We ran r²SCAN+rVV10 on (2×1)-reconstructed Ge(100) with one Cl on every dimer atom after Cl→F exchange of 4.7 per nm² (in-plane supercell area: 1.28 nm2) (remark: from a provisional projection) and found that its baseline mean ICOHP per surviving Ge–Ge back bond, prior to modification, surface Ge that goes on to bond 1 added F is -4.98 eV and its avg. ICOHP (Ge–Ge back bonds, intact), after modification, surface Ge bound to 1 added F is -5.12 eV.